Task: estimate the derived from HSE06, and from the study of self-trapping (r²SCAN, with the carrier's self-interaction removed), with any spin-orbit correction result for Sc2GeO5 [C2/c, No. 15].
Answer: calculated band gap, with any spin-orbit shift, less the depth of the self-trapped hole's level 3.63 eV

Task: estimate the derived from HSE06, and from the study of self-trapping (r²SCAN, with the carrier's self-interaction removed), with any spin-orbit correction result for Mg2AlAsN4 [P1, No. 1].
Answer: calculated band gap, with any spin-orbit shift, less the depth of the self-trapped hole's level 2.88 eV

Task: estimate the derived from HSE06, and from the study of self-trapping (r²SCAN, with the carrier's self-interaction removed), with any spin-orbit correction result for PbZrO4 [I41/a, No. 88].
Answer: calculated band gap, with any spin-orbit shift, less the depth of the self-trapped hole's level 1.92 eV

Q: What does derived from HSE06, and from the study of self-trapping (r²SCAN, with the carrier's self-interaction removed), with any spin-orbit correction give for bismuth niobate [Cmc21, No. 36]?
A: The calculated band gap, with any spin-orbit shift, less the depth of the self-trapped hole's level is 2.59 eV.

Q: What does derived from HSE06, and from the study of self-trapping (r²SCAN+rVV10, with the carrier's self-interaction removed), with any spin-orbit correction give for Li7NbO6 [P1]?
A: The calculated band gap, with any spin-orbit shift, less the depth of the self-trapped hole's level is 2.86 eV.

Task: estimate the derived from HSE06, and from the study of self-trapping (r²SCAN, with the carrier's self-interaction removed), with any spin-orbit correction result for Rb2MgZnF6 [Fm-3m, No. 225].
Answer: calculated band gap, with any spin-orbit shift, less the depth of the self-trapped hole's level 4.67 eV

Q: What does derived from HSE06, and from the study of self-trapping (r²SCAN+rVV10, with the carrier's self-interaction removed), with any spin-orbit correction give for Mg3PON3 [Pmn21]?
A: The calculated band gap, with any spin-orbit shift, less the depth of the self-trapped hole's level is 3.55 eV.

Task: estimate the derived from HSE06, and from the study of self-trapping (r²SCAN, with the carrier's self-interaction removed), with any spin-orbit correction result for yttrium indium oxide [P63cm, No. 185].
Answer: calculated band gap, with any spin-orbit shift, less the depth of the self-trapped hole's level 2.28 eV